DFT results

free-standing (100) film of 2 cation layers cut from body-centred tetragonal (P42/mnm) ZnO, indexed with a = 5.5 Å, b = 5.5 Å, c = 3.3 Å, no adsorbates by r²SCAN+rVV10 (remark: not checked against measurements) → surface excess stress parallel to the cell edge of length 3.25 Å (positive values indicate tension) -2.01 N/m, surface stress f_⊥ (perpendicular to the 3.25 Å cell edge, positive for tension) -2.27 N/m, magnitude of the shear component of the surface stress along the 3.25 Å axis 0.00 N/m
gaseous GaCl2 by ωB97M-V//PBE0-D3(BJ) → spin multiplicity 2S+1 of the electronic ground state 2
hydroxylated m-HfO2(-111) with terminal and bridging OH coverages of 2.3 and 2.3 nm⁻², C atom (bonded to N and 2 C; C-N 1.35 Å, C-C 1.40 to 1.41 Å) of intact adsorbed benzotriazole, surface concentration Γ = 0.76 nm⁻² by r²SCAN ΔSCF on r²SCAN+rVV10 geometries (remark: its lab check passed, but had no case like this) → binding energy E_b of the carbon 1s level with respect to the vacuum level of the surface without adsorbates (calibrated to one measured line) 291.34 eV
molecule of O2 occupying an interstice in an amorphous oxide of In and Zn in the atomic ratio 5:1, void-adjacent site where it sits as triplet O2 in charge state 0, neither O bonded to a metal, E_F at the CBM, relative to O2 gas by DD-PBE0 (remark: a learned potential made the glass; not checked against measurements, and a related check on crystals missed; without dispersion; one site in one model) → E_form, charge state 0 1.51 eV, E_form, charge state -1 1.12 eV, E_form, charge state -2 0.84 eV
quartz (silicon dioxide) (P3_221, trigonal), Ge replacing Si next to N replacing O, charge 0, spin 1/2, about C1 symmetry, nucleus: O with 1 Si at 1.61 Å and 1 Ge at 1.73 Å, 2.84 Å from the atom with the most spin by HSE06 → ¹⁷O principal hyperfine coupling constant (smallest in magnitude) -5.09 MHz, ¹⁷O principal hyperfine coupling constant (middle by magnitude) -5.18 MHz, ¹⁷O principal hyperfine coupling constant (largest in magnitude) -15.2 MHz, core-polarization contribution to the ¹⁷O isotropic hyperfine coupling constant 2.34 MHz
the gas-phase dissociative ionization e⁻ + HfCl(NH2)3 → Hf(NH2)3 + Cl⁺ + 2 e⁻ by B2GP-PLYP-D3(BJ)//ωB97X-D3(BJ) (remark: not checked against measurements) → thermodynamic energy threshold E_thr at 0 K 18.43 eV
the reaction CCHCHCHCCHO* + O* → CCCHCHCCHO* + OH* on Mo(111) by optB88-vdW//rev-vdW-DF2 (remark: the same calculation in rev-vdW-DF2 missed its lab check) → E_TS − E_IS, with the reactants adsorbed separately as the initial state 1.15 eV
HfO2 in the polar orthorhombic Pca2_1 structure with Gd replacing 6.25% and Ce replacing 3.12% of the cations, charge-balanced by vacancies on 1.56% of the O sites, σ = 0, Hf29Gd2CeO63 SQS (one configuration), homogeneous P reversal through Pbcm, O anions traversing the metal planes by r²SCAN+rVV10 (remark: 4f levels left out) → transition-state cell volume normalised by the number of cation sites 33.20 Å3, calculated band gap (at the transition state) 1.97 eV
gas-phase dissociation NiCp(allyl)⁺ (rearranged) → Ni(allyl)⁺ + Cp by ωB97M-V//ωB97X-D3(BJ) (remark: not checked against measurements) → energy of dissociation at 0 K 3.72 eV
bare (0001) face of ruthenium, reaction CoCp(CO)2 → Co(C5H5)(CO)* + CO* (CoCp(CO)2 = dicarbonyl(cyclopentadienyl)cobalt) at a full inhibitor layer of butanethiol (bound by BuSH → C4H9S* + ½ H2; 5.7 per nm²), less one molecule per cell,, 1.57 nm² of surface per supercell by r²SCAN+rVV10 (remark: not checked against measurements; the inhibitors move aside, over an unknown barrier) → E(adsorbed products) − E(separated reactants) -1.97 eV
H-transfer step from adsorbed CH2NCH to the Cu(111) surface, CH2NCH* → CH2NC* + H* by r²SCAN+rVV10//rev-vdW-DF2 (remark: the same calculation in rev-vdW-DF2 missed its lab check) → transition-state energy relative to the adsorbed reactant 0.88 eV
Sr–I pair (neutral atoms, isolated), lowest electronic state found, head-on collision, vs. center-of-mass energy by scalar-relativistic CCSD(T) (remark: not checked against measurements) → distance of closest approach at 1 eV 2.244 angstrom, distance of closest approach at 3 eV 2.139 angstrom, distance of closest approach at 10 eV 1.919 angstrom, distance of closest approach at 30 eV 1.628 angstrom, distance of closest approach at 100 eV 1.269 angstrom, distance of closest approach at 300 eV 0.967 angstrom